Task: estimate the r2SCAN on HSE06 geometries result for Nb_Hf–O_i in baddeleyite-type HfO2 (charge 0, spin 1/2, about C1 symmetry, nucleus: Hf with 7 O at 2.05 to 2.26 Å, 3.12 Å from the atom with the most spin) (remark: this charge is never the stable one).
Answer: net spin on the atom (in its Voronoi cell) -0.007 electrons

Task: estimate the PBEsol on HSE06 geometries result for S_C in 4H-SiC (4H polytype, charge +1, spin 1/2, on the hexagonal site of C, about Cs symmetry, nucleus: Si with 3 C at 1.84 Å and 1 S at 2.31 Å, with the most spin).
Answer: net spin on the atom (in its Voronoi cell) 0.179 electrons

Q: What does DD-PBE0 on HSE06 geometries give for F_O–La_Zr in ZrHfO4 in Pc, monoclinic (polar orthorhombic phase, Hf and Zr in alternate (001) planes, charge -1, spin 1/2, on the O site with 1 Hf and 2 Zr at a mean 2.11 Å, about C1 symmetry, nucleus: Hf with 7 O at 2.06 to 2.23 Å, 3.38 Å from the atom with the most spin) (remark: this charge is never the stable one)?
A: The net spin on the atom (in its Voronoi cell) is 0.020 electrons.

Q: What does DD-PBE0 on HSE06 geometries give for Au_Si–S_Si in Si-I (charge +1, spin 1, about C3v symmetry, nucleus: Si with 4 Si at 2.35 to 2.36 Å, 5.93 Å from the atom with the most spin, mean of 6 alike) (remark: the ground state is unsure)?
A: The net spin on the atom (in its Voronoi cell) is 0.035 electrons.

Task: estimate the DD-PBE0 on HSE06 geometries result for Sc_La in hexagonal La2O3 (charge +1, spin 1/2, about Cs symmetry, nucleus: La with 7 O at 2.33 to 2.71 Å, 5.25 Å from the atom with the most spin, mean of 2 alike).
Answer: net spin on the atom (in its Voronoi cell) 0.000 electrons

Q: What does r2SCAN on HSE06 geometries give for Si_Ga–V_P in zinc blende GaP in F-43m, cubic (charge -1, spin 1/2, about C1 symmetry, nucleus: Ga with 3 P at 2.40 to 2.55 Å and 1 Ga at 2.69 Å, 3.45 Å from the atom with the most spin) (remark: a lower, rearranged state exists)?
A: The net spin on the atom (in its Voronoi cell) is 0.044 electrons.

Task: estimate the hybrid DFT (HSE06) result for Ti_i in diamond-cubic Ge in Fd-3m, cubic (at the measured lattice, charge +2, spin 1, about C3v symmetry, nucleus: Ti with 10 Ge at 2.57 to 2.93 Å, part of the defect and with the most spin).
Answer: net spin on the atom (in its Voronoi cell) 1.500 electrons, net s spin on the atom (in its PAW sphere) 0.012 electrons, net p spin on the atom (in its PAW sphere) 0.014 electrons and net d spin on the atom (in its PAW sphere) 1.277 electrons

Task: estimate the PBEsol on HSE06 geometries result for Ti_Zr–Y_Zr in m-ZrO2 (charge 0, spin 1/2, about C1 symmetry, nucleus: Y with 7 O at 2.16 to 2.47 Å, part of the defect, 4.61 Å from the atom with the most spin) (remark: a lower, rearranged state exists).
Answer: net spin on the atom (in its Voronoi cell) 0.005 electrons

Task: estimate the hybrid DFT (HSE06) result for Sc_Ga–V_Ga in wurtzite GaN (charge -1, spin 1, about Cs symmetry, nucleus: Sc with 4 N at 1.97 to 2.16 Å, part of the defect, 4.56 Å from the atom with the most spin).
Answer: net spin on the atom (in its Voronoi cell) 0.003 electrons, net p spin on the atom (in its PAW sphere) 0.001 electrons and net d spin on the atom (in its PAW sphere) 0.002 electrons

Q: What does PBEsol on HSE06 geometries give for Co_Ti in antiferrodistortive TiSrO3 (charge -1, spin 2, about C1 symmetry, nucleus: Ti with 6 O at 1.87 to 2.04 Å, 3.88 Å from the atom with the most spin) (remark: the ground state is unsure; some of the distortion may be the host's own)?
A: The net spin on the atom (in its Voronoi cell) is 0.013 electrons.